Computed values

PBEsol run on MoNZr in P4/nmm, wavelength: 555, thickness: 200 finished: b* color value (+ yellow, − blue) = -9, chroma in the L*a*b* color space = 9, flat-surface absorptance averaged over the solar spectrum = 46 %, luminous transmittance in daylight (200 nm film) = 0.00 %, energy width of the hyperbolic regime = 0.00 eV, reflectance contrast between polarisations at 555 nm = 3 points
r2SCAN run on FeB-type HfSi in Pnma, wavelength: 633, thickness: 10 finished: b* color value (+ yellow, − blue) = 6, chroma in the L*a*b* color space = 6, flat-surface absorptance averaged over the solar spectrum = 45 %, luminous transmittance in daylight (10 nm film) = 26 %, energy width of the hyperbolic regime = 0.00 eV, reflectance contrast between polarisations at 633 nm = 0 points
PBEsol run on CP2Sc4 in Pbam, wavelength: 633, thickness: 10 finished: b* color value (+ yellow, − blue) = -1, chroma in the L*a*b* color space = 2, flat-surface absorptance averaged over the solar spectrum = 61 %, luminous transmittance in daylight (10 nm film) = 36 %, energy width of the hyperbolic regime = 0.00 eV, reflectance contrast between polarisations at 633 nm = 14 points
PBEsol run on NbPSe in Immm, wavelength: 555, thickness: 200 finished: b* color value (+ yellow, − blue) = -3, chroma in the L*a*b* color space = 3, flat-surface absorptance averaged over the solar spectrum = 50 %, luminous transmittance in daylight (200 nm film) = 0.00 %, energy width of the hyperbolic regime = 0.00 eV, reflectance contrast between polarisations at 555 nm = 10 points
PBEsol run on rock salt CPa, wavelength: 555, thickness: 200 finished: b* color value (+ yellow, − blue) = -1, chroma in the L*a*b* color space = 1, flat-surface absorptance averaged over the solar spectrum = 45 %, luminous transmittance in daylight (200 nm film) = 0.00 %, energy width of the hyperbolic regime = 0.00 eV, reflectance contrast between polarisations at 555 nm = 0 points
PBEsol run on Co2SiZn in P4/mmm, wavelength: 555, thickness: 200 finished: b* color value (+ yellow, − blue) = 3, chroma in the L*a*b* color space = 3, flat-surface absorptance averaged over the solar spectrum = 44 %, luminous transmittance in daylight (200 nm film) = 0.00 %, energy width of the hyperbolic regime = 0.00 eV, reflectance contrast between polarisations at 555 nm = 4 points
PBEsol run on PtTiZn2 in Fm-3m, wavelength: 300, thickness: 10 finished: b* color value (+ yellow, − blue) = 22, chroma in the L*a*b* color space = 22, flat-surface absorptance averaged over the solar spectrum = 49 %, luminous transmittance in daylight (10 nm film) = 26 %, energy width of the hyperbolic regime = 0.00 eV, reflectance contrast between polarisations at 300 nm = 0 points
r2SCAN run on CrTe6Ti3 in C2/m, wavelength: 633, thickness: 10 finished: b* color value (+ yellow, − blue) = 1, chroma in the L*a*b* color space = 1, flat-surface absorptance averaged over the solar spectrum = 59 %, luminous transmittance in daylight (10 nm film) = 39 %, energy width of the hyperbolic regime = 0.00 eV, reflectance contrast between polarisations at 633 nm = 8 points
PBEsol run on TaCo3Ga2 in P-3m1, wavelength: 555, thickness: 200 finished: b* color value (+ yellow, − blue) = 2, chroma in the L*a*b* color space = 3, flat-surface absorptance averaged over the solar spectrum = 46 %, luminous transmittance in daylight (200 nm film) = 0.00 %, energy width of the hyperbolic regime = 0.00 eV, reflectance contrast between polarisations at 555 nm = 1 points
r2SCAN run on AlFe4Ge in C2/m, wavelength: 633, thickness: 10 finished: b* color value (+ yellow, − blue) = 2, chroma in the L*a*b* color space = 5, flat-surface absorptance averaged over the solar spectrum = 40 %, luminous transmittance in daylight (10 nm film) = 25 %, energy width of the hyperbolic regime = 0.00 eV, reflectance contrast between polarisations at 633 nm = 3 points
r2SCAN run on Y2In in P63/mmc, wavelength: 633, thickness: 10 finished: b* color value (+ yellow, − blue) = 2, chroma in the L*a*b* color space = 3, flat-surface absorptance averaged over the solar spectrum = 49 %, luminous transmittance in daylight (10 nm film) = 34 %, energy width of the hyperbolic regime = 0.00 eV, reflectance contrast between polarisations at 633 nm = 0 points
r²SCAN+rVV10 run on CuSb3Zr2 in P-4m2, wavelength: 830, thickness: 10 finished: b* color value (+ yellow, − blue) = 0.0, chroma in the L*a*b* color space = 2, flat-surface absorptance averaged over the solar spectrum = 49 %, luminous transmittance in daylight (10 nm film) = 31 %, energy width of the hyperbolic regime = 0.05 eV, reflectance contrast between polarisations at 830 nm = 6 points
r2SCAN run on InZr in P4/mmm, wavelength: 930, thickness: 10 finished: b* color value (+ yellow, − blue) = 0.0, chroma in the L*a*b* color space = 4, flat-surface absorptance averaged over the solar spectrum = 48 %, luminous transmittance in daylight (10 nm film) = 30 %, energy width of the hyperbolic regime = 0.00 eV, reflectance contrast between polarisations at 930 nm = 7 points
PBEsol run on InLi2Pt in F-43m, wavelength: 532, thickness: 10 finished: b* color value (+ yellow, − blue) = 20, chroma in the L*a*b* color space = 20, flat-surface absorptance averaged over the solar spectrum = 23 %, luminous transmittance in daylight (10 nm film) = 52 %, energy width of the hyperbolic regime = 0.00 eV, reflectance contrast between polarisations at 532 nm = 0 points
r²SCAN+rVV10 run on Ga3GeSr in I4mm, wavelength: 633, thickness: 10 finished: b* color value (+ yellow, − blue) = -1, chroma in the L*a*b* color space = 2, flat-surface absorptance averaged over the solar spectrum = 37 %, luminous transmittance in daylight (10 nm film) = 17 %, energy width of the hyperbolic regime = 0.00 eV, reflectance contrast between polarisations at 633 nm = 10 points
r2SCAN run on Ti5NbC3 in C2/m, wavelength: 633, thickness: 10 finished: b* color value (+ yellow, − blue) = 16, chroma in the L*a*b* color space = 16, flat-surface absorptance averaged over the solar spectrum = 46 %, luminous transmittance in daylight (10 nm film) = 30 %, energy width of the hyperbolic regime = 0.00 eV, reflectance contrast between polarisations at 633 nm = 1 points